Simulation summary

We ran LDA+SOC on an isolated sheet of WTaTe2S2 and found that its DOS near EF (about ±0.4 eV) is 0.515 states/eV per atom. When the point defect S_P (q = 0) in Nb4C2PS (P-6m2) (under +2.4% of biaxial strain in the (0001) plane, 32-atom cell) is calculated with PBE, the DOS near EF (about ±0.4 eV) is 0.401 states/eV per atom. We ran SCAN on ordered W0.5Mo0.5Ge0.5Si1.5 (Cm) and found that its DOS near EF (about ±0.4 eV) is 0.107 states/eV per atom. We ran PBE on an isolated sheet of WTaSe4 and found that its DOS near EF (about ±0.4 eV) is 0.483 states/eV per atom. We ran r2SCAN on AlCu (Pm-3m) and found that its DOS near EF (about ±0.4 eV) is 0.290 states/eV per atom. When ordered PdSi0.75Ge0.25 (R3) is calculated with r2SCAN (remark: doubtful: the average over energy may be far from the value at the Fermi level itself, and can even change the other way), the DOS near EF (about ±0.4 eV) is 0.349 states/eV per atom. When TaMoS2Se2 (R3m) is calculated with rev-vdW-DF2 (remark: doubtful), the DOS near EF (about ±0.4 eV) is 0.352 states/eV per atom. When WN (P63/mmc) is calculated with r2SCAN, the DOS near EF (about ±0.4 eV) is 0.317 states/eV per atom. When Hf2Zr3CN4 (Cm) is calculated with r2SCAN, the DOS near EF (about ±0.4 eV) is 0.283 states/eV per atom. We ran PBE on PdNi3Pt4Fe4 (P1) and found that its DOS near EF (about ±0.4 eV) is 0.940 states/eV per atom, its spin polarization near the Fermi level is -51.05 %, its maximum spin magnetic moment on a single atom is 3.006 μB and its mixing energy relative to FePtNi and FePtPd in the Cm structure is 5.351 meV atom⁻¹. We ran r2SCAN on the point defect In_Sb (q = 0) (site 4 of 4) in ordered In0.75Ga0.25Sb (R3m) (32-atom cell) and found that its DOS near EF (about ±0.4 eV) is 0.160 states/eV per atom. When a neutral Ge vacancy (site 1 of 4) in SnSi3Ge4 (R3m) (32-atom cell) is calculated with PBEsol, the DOS near EF (about ±0.4 eV) is 0.178 states/eV per atom.